DFT results

r2SCAN + one-dimensional multiphonon theory with HSE06 coupling predicts that the Va_{O}-Nb_{Hf} complex in baddeleyite-type HfO2 (O sublattice position coordinated by 4 Hf atoms, mean separation 2.20 Å, total spin magnetization 1 μB (charge state -2), 2 μB (charge state -3), metastable state of the -3 defect) (remark: one charge would lose its carrier to a band; such values missed their lab check badly, and real capture can be far faster) has a direct multiphonon capture cross-section at 300 K (electron capture at charge -2) of 1.1e-23 cm².